Calculated properties

Within HISS + transition-state theory with a kT/h prefactor, O vacancy close to the Si(110)/SiO$_{2}$ interface (2.6 Å into the amorphous SiO2 from interface 1, total charge 0, reaction: Si-Si + H2 → Si-H + H-Si) (remark: one path at one site in one model; may include a change elsewhere in the stack; not checked against measurements) is found to have a decadic logarithm of the forward rate constant in 1/s, corrected for zero-point energy, at 125 °C of -16.3, a decadic logarithm of the forward rate constant in 1/s, corrected for zero-point energy, at 400 °C of -4.2, a zero-point-corrected log10 of the reverse reaction rate in s⁻¹ at 125 °C of -27.0 and a zero-point-corrected log10 of the reverse reaction rate in s⁻¹ at 400 °C of -10.5. Within HSE06 + transition-state theory with a kT/h prefactor, the arsenic dangling bond with two Ga back-bond neighbors near the interface between Al$_{2}$O$_{3}$ and As-terminated GaAs(001) (0.7 Å into the GaAs from interface 1, the upper As-terminated (001) face of GaAs against Al2O3, total charge 0, reaction: As-H → bare As + H on a nearby anion) (remark: one path at one site in one model; not checked against measurements) is found to have a decadic logarithm of the forward rate constant in 1/s, corrected for zero-point energy, at 125 °C of -4.8 and a decadic logarithm of the forward rate constant in 1/s, corrected for zero-point energy, at 400 °C of 2.7. Within HSE06 + transition-state theory with a kT/h prefactor, a regular Si-O bond near the interface of HfO$_{2}$/SiO$_{2}$ on Si$_{0.75}$Ge$_{0.25}$(001) strained to Si (1.7 Å into the amorphous SiO2 from interface 1, the upper (001) face of Si0.75Ge0.25 against SiO2, total charge 0, reaction: among the atoms of Si-O + H2O, a step that breaks Hf-O and O-H and forms O-H and Si-O) (remark: one path at one site in one model; a more direct path may be much lower; an end point may not be fully relaxed; not checked against measurements) is found to have a decadic logarithm of the forward rate constant in 1/s, corrected for zero-point energy, at 125 °C of -24.1, a decadic logarithm of the forward rate constant in 1/s, corrected for zero-point energy, at 400 °C of -8.8, a zero-point-corrected log10 of the reverse reaction rate in s⁻¹ at 125 °C of 6.1 and a zero-point-corrected log10 of the reverse reaction rate in s⁻¹ at 400 °C of 9.1. Within r²SCAN + transition-state theory with a kT/h prefactor, V_O near the interface of SiO$_{2}$ on Si$_{0.75}$Ge$_{0.25}$(110), Si$_{0.75}$Ge$_{0.25}$ lattice-matched in plane to Si (0.1 Å into the Si0.75Ge0.25 from interface 1, total charge +1, reaction: Si-H-Si → Si-Si + H on a nearby anion) (remark: one path at one site in one model; not checked against measurements) is found to have a decadic logarithm of the forward rate constant in 1/s, corrected for zero-point energy, at 125 °C of -9.8 and a decadic logarithm of the forward rate constant in 1/s, corrected for zero-point energy, at 400 °C of -0.3. a non-defective Hf-O bond near the HfO$_{2}$-on-InAs(001) interface (In-terminated) (3.2 Å into the amorphous HfO2 from interface 1, the upper cation-terminated (001) face of InAs against HfO2, total charge 0, reaction: among the atoms of Hf-O + H2, a step that breaks In-O, In-O, O-Hf, O-Hf, Hf-O and H-H and forms In-O, In-H, O-Hf, O-H, O-Hf, Hf-O and Hf-O) was studied in HISS + transition-state theory with a kT/h prefactor (remark: one path at one site in one model; a more direct path may be much lower; not checked against measurements), where its decadic logarithm of the forward rate constant in 1/s, corrected for zero-point energy, at 125 °C equals 1.0, its decadic logarithm of the forward rate constant in 1/s, corrected for zero-point energy, at 400 °C equals 6.1, its zero-point-corrected log10 of the reverse reaction rate in s⁻¹ at 125 °C equals 6.7 and its zero-point-corrected log10 of the reverse reaction rate in s⁻¹ at 400 °C equals 9.5. Within RPBE + transition-state theory with a kT/h prefactor, a Si dangling bond (backed by two Si and one O) near the interface of HfO2 on Si(001) (0.6 Å into the Si from interface 2, the lower (001) face of Si against HfO2, total charge 0, reaction: Si-H → bare Si + H on a nearby anion) (remark: one path at one site in one model; an end point may not be fully relaxed; the same calculation in HSE06 missed its lab check) is found to have a decadic logarithm of the forward rate constant in 1/s, corrected for zero-point energy, at 125 °C of -4.3 and a decadic logarithm of the forward rate constant in 1/s, corrected for zero-point energy, at 400 °C of 2.9. Within r²SCAN + transition-state theory with a kT/h prefactor, a regular O atom near the interface of SiO2 on Si0.5Ge0.5(001) strained to Si (0.1 Å into the Si0.5Ge0.5 from interface 2, total charge +1, reaction: H in a bond of the channel → H on the interface's O) (remark: one path at one site in one model; more than one step, with one saddle converged; not checked against measurements) is found to have a decadic logarithm of the forward rate constant in 1/s, corrected for zero-point energy, at 125 °C of -6.1, a decadic logarithm of the forward rate constant in 1/s, corrected for zero-point energy, at 400 °C of 1.9, a zero-point-corrected log10 of the reverse reaction rate in s⁻¹ at 125 °C of -3.4 and a zero-point-corrected log10 of the reverse reaction rate in s⁻¹ at 400 °C of 3.5. Within HISS + transition-state theory with a kT/h prefactor, a Si dangling bond (backed by three C) near the interface of nitrided SiO2 on the polar faces of 4H-SiC (0.7 Å into the 4H-SiC from interface 1, the Si face, (0001), of 4H-SiC against nitrided SiO2, total charge 0, reaction: Si-H + HF → Si-F + H2) (remark: one path at one site in one model; not checked against measurements) is found to have a decadic logarithm of the forward rate constant in 1/s, corrected for zero-point energy, at 125 °C of -9.2 and a decadic logarithm of the forward rate constant in 1/s, corrected for zero-point energy, at 400 °C of 0.0. Within HISS + transition-state theory with a kT/h prefactor, O vacancy close to the Ge(001)/SiO$_{2}$ interface (0.5 Å into the amorphous SiO2 from interface 1, total charge +1, reaction: Si-H-Ge → Si-Ge + H on a nearby anion) (remark: one path at one site in one model; not checked against measurements) is found to have a decadic logarithm of the forward rate constant in 1/s, corrected for zero-point energy, at 125 °C of -10.7 and a decadic logarithm of the forward rate constant in 1/s, corrected for zero-point energy, at 400 °C of -0.8. O vacancy close to the GaN(0001)/Al$_{2}$SiO$_{5}$ interface (0.8 Å into the amorphous Al2SiO5 from interface 1, the Ga face, (0001), of GaN against Al2SiO5, total charge +2, reaction: H in the O vacancy + H on a nearby anion → the vacancy + H2) was studied in HSE06 + transition-state theory with a kT/h prefactor (remark: one path at one site in one model; the reactants have a lower arrangement; not checked against measurements), where its decadic logarithm of the forward rate constant in 1/s, corrected for zero-point energy, at 125 °C equals -3.1 and its decadic logarithm of the forward rate constant in 1/s, corrected for zero-point energy, at 400 °C equals 3.7. a threefold-coordinated Si atom with one dangling bond and three Si neighbours, near the interface between HfSiO$_{4}$ and Si(001) (0.5 Å into the Si from interface 2, the lower (001) face of Si against HfSiO4, total charge 0, reaction: Si-H + H2O → Si-OH + H2) was studied in RPBE + transition-state theory with a kT/h prefactor (remark: one path at one site in one model; not checked against measurements), where its decadic logarithm of the forward rate constant in 1/s, corrected for zero-point energy, at 125 °C equals 0.4, its decadic logarithm of the forward rate constant in 1/s, corrected for zero-point energy, at 400 °C equals 5.8, its zero-point-corrected log10 of the reverse reaction rate in s⁻¹ at 125 °C equals -8.1 and its zero-point-corrected log10 of the reverse reaction rate in s⁻¹ at 400 °C equals 0.7. an O vacancy near the interface of SiO2 on the polar faces of GaN (6.1 Å into the amorphous SiO2 from interface 1, the Ga face, (0001), of GaN against SiO2, total charge 0, reaction: Si-Si + H2 → Si-H + H-Si) was studied in r²SCAN+rVV10 + transition-state theory with a kT/h prefactor (remark: one path at one site in one model; may include a change elsewhere in the stack; not checked against measurements), where its decadic logarithm of the forward rate constant in 1/s, corrected for zero-point energy, at 125 °C equals -13.2, its decadic logarithm of the forward rate constant in 1/s, corrected for zero-point energy, at 400 °C equals -2.3, its zero-point-corrected log10 of the reverse reaction rate in s⁻¹ at 125 °C equals -33.5 and its zero-point-corrected log10 of the reverse reaction rate in s⁻¹ at 400 °C equals -14.3. Within r²SCAN+rVV10 + transition-state theory with a kT/h prefactor, a normal Al-O bond near the interface of a-Al$_{2}$O$_{3}$ on a MoS$_{2}$ monolayer (2.1 Å into the amorphous Al2O3 from interface 1, total charge 0, reaction: among the atoms of Al-O + HF, a step that breaks Al-O, Al-O, Al-O and O-H and forms Al-O, Al-O and O-H) (remark: one path at one site in one model; a more direct path may be much lower; may include a change elsewhere in the stack; not checked against measurements) is found to have a decadic logarithm of the forward rate constant in 1/s, corrected for zero-point energy, at 125 °C of 7.5, a decadic logarithm of the forward rate constant in 1/s, corrected for zero-point energy, at 400 °C of 10.0, a zero-point-corrected log10 of the reverse reaction rate in s⁻¹ at 125 °C of 3.6 and a zero-point-corrected log10 of the reverse reaction rate in s⁻¹ at 400 °C of 7.6. Within r²SCAN + transition-state theory with a kT/h prefactor, an O vacancy near the monoclinic-HfO$_{2}$(001)/amorphous-SiO$_{2}$ interface (2.2 Å into the amorphous SiO2 from interface 1, total charge 0, reaction: among the atoms of Si-Si + HCl, a step that breaks Si-Si and Cl-H and forms Hf-Cl, Hf-O, Si-Cl, Si-O and Si-H) (remark: one path at one site in one model; a more direct path may be much lower; HSE06 and r2SCAN have different tops; r2SCAN's zero-point terms may not suit the hybrids; not checked against measurements) is found to have a decadic logarithm of the forward rate constant in 1/s, corrected for zero-point energy, at 125 °C of -3.1, a decadic logarithm of the forward rate constant in 1/s, corrected for zero-point energy, at 400 °C of 3.7, a zero-point-corrected log10 of the reverse reaction rate in s⁻¹ at 125 °C of -29.8 and a zero-point-corrected log10 of the reverse reaction rate in s⁻¹ at 400 °C of -12.1. Within HISS + transition-state theory with a kT/h prefactor, O vacancy in the vicinity of the a-SiO$_{2}$/a-Hf$_{0.5}$Zr$_{0.5}$O$_{2}$ interface (1.9 Å into the amorphous SiO2 from interface 1, total charge 0, reaction: Si-Si + H2 → Si-H + H-Si) (remark: one path at one site in one model; may include a change elsewhere in the stack; not checked against measurements) is found to have a decadic logarithm of the forward rate constant in 1/s, corrected for zero-point energy, at 125 °C of -24.6, a decadic logarithm of the forward rate constant in 1/s, corrected for zero-point energy, at 400 °C of -9.0, a zero-point-corrected log10 of the reverse reaction rate in s⁻¹ at 125 °C of -16.4 and a zero-point-corrected log10 of the reverse reaction rate in s⁻¹ at 400 °C of -4.2. an O vacancy near the interface of orthorhombic Hf0.5Zr0.5O2(100) on amorphous Al2O3 (0.0 Å into the amorphous Al2O3 from interface 1, total charge +2, reaction: H in the O vacancy + H on a nearby anion → the vacancy + H2) was studied in HSE06 + transition-state theory with a kT/h prefactor (remark: one path at one site in one model; not checked against measurements), where its decadic logarithm of the forward rate constant in 1/s, corrected for zero-point energy, at 125 °C equals 0.0 and its decadic logarithm of the forward rate constant in 1/s, corrected for zero-point energy, at 400 °C equals 5.5. Within RPBE + transition-state theory with a kT/h prefactor, O vacancy in the vicinity of the a-SiO$_{2}$/a-Al$_{2}$O$_{3}$ interface (0.9 Å into the amorphous SiO2 from interface 1, total charge 0, reaction: Si-Si + HF → Si-F + H-Si) (remark: one path at one site in one model; not checked against measurements) is found to have a decadic logarithm of the forward rate constant in 1/s, corrected for zero-point energy, at 125 °C of -10.4, a decadic logarithm of the forward rate constant in 1/s, corrected for zero-point energy, at 400 °C of -0.7, a zero-point-corrected log10 of the reverse reaction rate in s⁻¹ at 125 °C of -7.1 and a zero-point-corrected log10 of the reverse reaction rate in s⁻¹ at 400 °C of 1.3. Within HISS + transition-state theory with a kT/h prefactor, N vacancy close to the GaN(0001)/HfO$_{2}$ interface (4.1 Å into the GaN from interface 1, the Ga face, (0001), of GaN against HfO2, total charge +2, reaction: H in the N vacancy → the vacancy + H on a nearby anion) (remark: one path at one site in one model; not checked against measurements) is found to have a decadic logarithm of the forward rate constant in 1/s, corrected for zero-point energy, at 125 °C of -20.5, a decadic logarithm of the forward rate constant in 1/s, corrected for zero-point energy, at 400 °C of -6.6, a zero-point-corrected log10 of the reverse reaction rate in s⁻¹ at 125 °C of -3.2 and a zero-point-corrected log10 of the reverse reaction rate in s⁻¹ at 400 °C of 3.6. Within HISS + transition-state theory with a kT/h prefactor, normal Ge-Ge bond near the interface between Ge(001) and GeO$_{2}$ (1.1 Å into the Ge from interface 1, total charge 0, reaction: Ge-Ge + HCl → Ge-Cl + H-Ge) (remark: one path at one site in one model; may include a change elsewhere in the stack; not checked against measurements) is found to have a decadic logarithm of the forward rate constant in 1/s, corrected for zero-point energy, at 125 °C of -13.8, a decadic logarithm of the forward rate constant in 1/s, corrected for zero-point energy, at 400 °C of -2.7, a zero-point-corrected log10 of the reverse reaction rate in s⁻¹ at 125 °C of 4.3 and a zero-point-corrected log10 of the reverse reaction rate in s⁻¹ at 400 °C of 8.1. a C dangling bond (backed by three C) near the SiO$_{2}$/diamond(111) interface (0.7 Å into the diamond from interface 1, total charge 0, reaction: C• + H2 → C-H + H) was studied in HISS + transition-state theory with a kT/h prefactor (remark: one path at one site in one model; not checked against measurements), where its decadic logarithm of the forward rate constant in 1/s, corrected for zero-point energy, at 125 °C equals 5.8, its decadic logarithm of the forward rate constant in 1/s, corrected for zero-point energy, at 400 °C equals 8.9, its zero-point-corrected log10 of the reverse reaction rate in s⁻¹ at 125 °C equals 5.3 and its zero-point-corrected log10 of the reverse reaction rate in s⁻¹ at 400 °C equals 8.6. V_O near the interfaces of SiO$_{2}$ on polar-terminated Al$_{0.25}$Ga$_{0.75}$N (1.1 Å into the amorphous SiO2 from interface 2, the N face, (000-1), of Al0.25Ga0.75N against SiO2, total charge 0, reaction: Si-Si + H2 → Si-H + H-Si) was studied in HISS + transition-state theory with a kT/h prefactor (remark: one path at one site in one model; not checked against measurements), where its decadic logarithm of the forward rate constant in 1/s, corrected for zero-point energy, at 125 °C equals -21.0, its decadic logarithm of the forward rate constant in 1/s, corrected for zero-point energy, at 400 °C equals -6.9, its zero-point-corrected log10 of the reverse reaction rate in s⁻¹ at 125 °C equals -11.8 and its zero-point-corrected log10 of the reverse reaction rate in s⁻¹ at 400 °C equals -1.5. N_3≡Si• dangling bond near the interface of SiO$_{2}$ on Si$_{3}$N$_{4}$ (6.8 Å into the amorphous Si3N4 from interface 1, total charge 0, reaction: Si-H → bare Si + H on a nearby anion) was studied in RPBE + transition-state theory with a kT/h prefactor (remark: one path at one site in one model; not checked against measurements), where its decadic logarithm of the forward rate constant in 1/s, corrected for zero-point energy, at 125 °C equals -17.2, its decadic logarithm of the forward rate constant in 1/s, corrected for zero-point energy, at 400 °C equals -4.6, its zero-point-corrected log10 of the reverse reaction rate in s⁻¹ at 125 °C equals 6.7 and its zero-point-corrected log10 of the reverse reaction rate in s⁻¹ at 400 °C equals 9.5. Within HISS + transition-state theory with a kT/h prefactor, a two-Hf-backed O dangling-bond trap near the amorphous HfO$_{2}$/single-layer MoS$_{2}$ interface (1.4 Å into the amorphous HfO2 from interface 2, total charge 0, reaction: O-H + H′2 → O-H′ + HH′) (remark: one path at one site in one model; not checked against measurements) is found to have a decadic logarithm of the forward rate constant in 1/s, corrected for zero-point energy, at 125 °C of -4.1, a decadic logarithm of the forward rate constant in 1/s, corrected for zero-point energy, at 400 °C of 3.1, a zero-point-corrected log10 of the reverse reaction rate in s⁻¹ at 125 °C of -4.5 and a zero-point-corrected log10 of the reverse reaction rate in s⁻¹ at 400 °C of 2.9. a near-interface N dangling bond back-bonded to two Si and one Ga for Si$_{3}$N$_{4}$ on polar Al$_{0.25}$Ga$_{0.75}$N faces (1.5 Å into the amorphous Si3N4 from interface 1, the metal face, (0001), of Al0.25Ga0.75N against Si3N4, total charge 0, reaction: N-H → bare N + H on a nearby anion) was studied in RPBE + transition-state theory with a kT/h prefactor (remark: one path at one site in one model; not checked against measurements), where its decadic logarithm of the forward rate constant in 1/s, corrected for zero-point energy, at 125 °C equals 10.9 and its decadic logarithm of the forward rate constant in 1/s, corrected for zero-point energy, at 400 °C equals 12.0.